DFT results

Within r2SCAN+rVV10, Cr2KTe4 (P21/m) is found to have a volumetric mass density of 4.93 g/cc, an energy relative to competing phases of -5 meV/atom, an atomization energy per atom of 3.27 eV atom⁻¹ and a DOS at the Fermi level of 0.22 per eV per atom.

TaThN3 (R3m) was studied in r2SCAN, where its volumetric mass density equals 11.04 g/cc and its atomization energy per atom equals 7.24 eV atom⁻¹.

Within r2SCAN, θ-Ni2Si is found to have a net spin moment of 0.00 μB per atom.

Ga7Li3N8 (Pmc21) was studied in r2SCAN, where its net spin moment equals 0.00 μB per atom.

Rb2Sr2GeNb2O10 (I4/mmm) was studied in r2SCAN, where its bulk modulus B equals 102 GPa.

Within r2SCAN+U+rVV10, O1-NiO2 (P-3m1) is found to have an E_f of -0.67 eV atom⁻¹.

Within r2SCAN+rVV10, Ga13In2Ni12Ti (F-43m) is found to have a bulk modulus B of 148 GPa.

La3YO9 (P-1) was studied in HSE06, where its atomic volume equals 14.0 A^3/atom.

TlLiNaRbF6 (P21/c) was studied in r2SCAN, where its bulk modulus B equals 36 GPa.

BeGeSb2 (I-42d) was studied in HSE06, where its calculated E_gap equals 0.52 eV.

A (111)-oriented surface of PdRaSi (P213) was studied in r2SCAN, where its surface energy γ equals 0.91 J m-2.

Within r2SCAN, Al12Y (P63/m) is found to have an E_f of -0.04 eV atom⁻¹.

AgBiSe2 (Pnma) was studied in r2SCAN+rVV10, where its volumetric mass density equals 7.49 g/cc, its energy relative to competing phases equals 44 meV/atom and its atomization energy per atom equals 3.07 eV atom⁻¹. Measurements on AgBiSe2 (P-3m1) find a density of 7.95 g/cm³ (300 K, X-ray density).

Within r2SCAN, ZnCuSiP5 (I-4) is found to have an electronic contribution to the dielectric constant from r2SCAN of 12.98.

Within r2SCANh, La7Cu8GaO16 (C2/m) is found to have an E_f of -2.35 eV atom⁻¹.

SnV2O7 (P21) was studied in r2SCAN, where its E_f equals -2.28 eV atom⁻¹.

Mo4Ti12N15 (Fmm2) was studied in r2SCAN, where its net spin moment equals 0.00 μB per atom.

The (100) surface of KRh8Ga6Bi2 (P4/mmm) was studied in r2SCAN, where its work function φ equals 4.21 eV.

Within PBEsol, SbAs3O6 (P212121) is found to have an atomic volume of 15.9 A^3/atom.

Ni4Co (I4/m) was studied in r2SCAN, where its elastic shear modulus equals 100 GPa and its E equals 260 GPa.

Within r2SCAN+rVV10, a (0001)-oriented surface of GeNCl (R3m) (remark: may be polar) is found to have a surface energy γ of 0.18 J m-2.

Within r2SCAN+rVV10, MS2-LiB is found to have an E_f of -0.18 eV atom⁻¹.

Al3SbO7 (P-1) was studied in r2SCAN, where its volumetric mass density equals 4.97 g/cc and its atomization energy per atom equals 5.74 eV atom⁻¹.

Within r2SCAN, HfTh2Sc15Ca6O32 (Pm) is found to have a volumetric mass density of 5.12 g/cc, an energy relative to competing phases of 90 meV/atom, an atomization energy per atom of 6.83 eV atom⁻¹ and a DOS at the Fermi level of 0.22 per eV per atom.